Computed values

K2InBiCl6 [R3, rhombohedral] | HSE06 | theoretical maximum gap around the Fermi energy: 3.173 eV | theoretical HOMO-LUMO energy gap ΔEHL: 3.173 eV